First-principles data

Task: estimate the r²SCAN-D4//ωB97X-D3(BJ) result for gaseous ReO2⁺ (triplet, cation of: rhenium dioxide) (remark: the singlet is spin-contaminated, so the true gap may differ much; a ground state's spin is unsure).
Answer: E(singlet) − E(triplet) 0.08 eV

Task: estimate the LDA on r²SCAN+rVV10 geometries result for WZ GaN(0001) between Mo-terminated MoN(0001) plates with no voltage across them (8 cation planes thick, NiAs-type MoN strained to fit the film, single domain) (remark: not checked against measurements; an interface reacted; carriers spilled into the film in r2SCAN+rVV10, so barriers and fields reflect a pinned band edge, not the interface).
Answer: out-of-plane electric field E_z inside the film (negative if antiparallel to P) 2.9 MV/cm

Task: estimate the r²SCAN+rVV10 result for individual Pt atom on a free-standing 1H-MoS2 membrane with a single-atom Mo vacancy (at its landing site) (remark: this method missed its lab check).
Answer: normal distance to the central plane of the 2D layer 0.52 angstrom

Q: What does CCSD(T)//PBE0-D3(BJ) give for the gas-phase reaction InMe2(dmp) + HF → InMe2F + NMe2Pr (dmp: 3-dimethylaminopropyl) (remark: not checked against measurements; the barrier from the reactants' complex may be much higher)?
A: The Δ‡H (one step, 298 K, from separated reactants) is 31.6 kJ/mol.

Task: estimate the r²SCAN+rVV10 result for single Pb atom on freestanding 1H-MoSe2 monolayer with one Se vacancy in the top Se layer (relaxed adsorption configuration, approached from below) (remark: this method missed its lab check).
Answer: out-of-plane position relative to the sheet centre plane -3.95 angstrom

Q: What does r2SCAN meta-GGA give for a pair made of a vacant As site and interstitial H in cubic GaAs (lowest-energy configuration for each charge state)?
A: The relaxation volume ΔV_rel of the 0 charge state is -9.7 Å^3, the biaxial strain coefficient of the defect formation energy ((001) plane, tensile positive), lowest value over all orientations, charge state 0 is -5 meV/%, the max. slope of formation energy vs. (001) biaxial tensile strain across orientational variants of the defect, charge 0 is 160 meV/%, the strain derivative of the defect formation energy for uniaxial stress along [110] (tensile strain positive), charge state 0, minimum over defect orientations is -23 meV/% and the strain sensitivity of the defect formation energy under [110] uniaxial tensile stress, signed maximum over orientations (q = 0) is 136 meV/%.

Task: estimate the transition-state theory with Eckart tunneling on r²SCAN-D4//ωB97X-D3(BJ) result for the vapor-phase conversion of SiHCl3 and Al(C2H5)3 into SiHCl2CH2CH3 and Al(C2H5)2Cl by exchange of ligands (remark: not checked against measurements).
Answer: common logarithm of the high-pressure limiting rate coefficient in cm³ molecule⁻¹ s⁻¹ at 100 °C -23.5, common logarithm of the high-pressure limiting rate coefficient in cm³ molecule⁻¹ s⁻¹ at 200 °C -21.9, common logarithm of the high-pressure limiting rate coefficient in cm³ molecule⁻¹ s⁻¹ at 300 °C -20.8 and common logarithm of the high-pressure limiting rate coefficient in cm³ molecule⁻¹ s⁻¹ at 400 °C -20.1

Task: estimate the r2SCAN meta-GGA result for Lu-substituted GaN in the zinc blende structure, with a Lu cation site fraction of 41.7% (fully relaxed, single Ga28Lu20N48 SQS) (remark: not checked against measurements).
Answer: a-axis length 4.752 angstrom

Task: estimate the r²SCAN on r²SCAN+rVV10 geometries result for the adsorbed product of the step N-Hf(C5H5)(NMe2)2* + NH3 → N-Hf(C5H5)(NH2)(NMe2)* + HNMe2 (earlier: HfCp(NMe2)3 binds at N-H and loses NMe2 as HNMe2) on NH2/NH-terminated β-Si3N4(0001) with 6.0 NH2 nm⁻² and 6.0 NH nm⁻² (0.67 nm⁻² coverage) (remark: the product may have lower forms).
Answer: adsorbate-induced vacuum level shift relative to the adsorbate-free surface 0.21 eV

Task: estimate the DD-RSH-CAM result for interstitial Ta in cubic InAs (space group F-43m, cubic) (remark: a lower state may be missing; spin-orbit coupling matters here, and is left out; less sure for a partly filled d or f shell; this method missed its lab check).
Answer: (+3/+4) level relative to the valence band maximum 0.43 eV and (+3/+4) level's depth below the conduction band minimum 0.10 eV

Task: estimate the LAK on r²SCAN geometries result for a Zn atom (bonded to 4 O; 2.54 Å from the defect) at an O vacancy holding two H (charge +2; as one H on metal and a hydroxyl; the missing O was bonded to 2 In and 2 Zn; nearest metals Zn at 1.8 Å, Zn at 2.3 Å, In at 2.5 Å, In at 2.6 Å and Zn at 2.8 Å) in non-crystalline In-Zn oxide of metal composition In:Zn = 1:3 (remark: such values missed their lab check; a learned potential made the glass).
Answer: C_Q (e²qQ/h) of ⁶⁷Zn 23.9 MHz

Q: What does r2SCAN meta-GGA give for an O atom (bonded to 1 In, 1 Ga and 1 Zn; 2.55 Å from the defect) at interstitial H (charge -1; as H on metal; nearest metals Ga at 1.6 Å, Ga at 2.4 Å, In at 2.4 Å, Zn at 2.5 Å and Zn at 3.2 Å) in a-In–Ga–Zn–O with cation ratio In:Ga:Zn = 1:1:2 (remark: not checked against measurements; a learned potential made the glass; usually not the lowest form at this charge; without the cell's charged background, about 0.2 eV higher per unit of positive charge; with the core hole its sign may differ)?
A: The ΔE_B(O 1s, initial state) with respect to the pristine-film O average is -0.15 eV and the change in the atom's initial-state O 1s binding energy on introducing the defect is -0.25 eV.

Task: estimate the r²SCAN+rVV10 result for a freestanding HfO2 membrane with (110) faces and 8 cation layers, derived from the polar oIII polymorph (Pca2_1) (polar c axis, coverage of 3 H2O per 36 Å² on each face) (remark: not checked against measurements; sensitive to the arrangement of H; the k-mesh can miss a band edge).
Answer: E_vac − E_VBM averaged over both surfaces 5.83 eV, E_ea averaged over the two sides 0.76 eV and computed E_g (counting any surface states) 5.1 eV

Task: estimate the r²SCAN on r²SCAN+rVV10 geometries result for a free-standing (001) film of 6 cation layers cut from polar orthorhombic (Pca21) HfO2 (polar axis c, 1×2 cell, with 2 × (OH⁻ added on the positive face and H⁺ added on the negative face), doped with 1 La for Hf and 1 F for O per 52 Å² cell, dopants in the outermost cation layer at the polarization's positive face) (remark: the same calculation in r2SCAN+rVV10 missed its lab check).
Answer: segregation energy relative to the film center (negative if favorable) -1.550 eV per La

Q: What does r²SCAN+rVV10 give for the band of the bend of OH bonded to two Zr (the higher in wavenumber of 2 such; 6 modes per cell) on hydroxylated (-111) face of monoclinic-phase ZrO2 with bridge-bonded OH at an areal density of 4.5 nm⁻² (1.3 nm² per periodic cell) (remark: such values missed their lab check in r2SCAN+rVV10)?
A: The lowest harmonic frequency in the band is 764 cm^-1, the harmonic wavenumber of the highest mode in the band is 784 cm^-1, the harmonic infrared absorption frequency for surface-normal polarisation is 771 cm^-1 and the harmonic wavenumber ν̃ probed by an in-plane electric field is 776 cm^-1.

Q: What does r²SCAN+rVV10 give for perovskite SrTiO3 with 2 Gd substituting for Sr and 1 Sr vacancy per 4 formula units (lowest-energy configuration found, zero stress, space group Pm, pseudocubic axes with a ≤ b ≤ c) (remark: not checked against measurements; from finite fields, so perhaps 2-3% low)?
A: The high-frequency dielectric constant along a is 5.29, the ε_∞ along b is 5.37 and the ε_∞ (E ∥ c) is 5.52.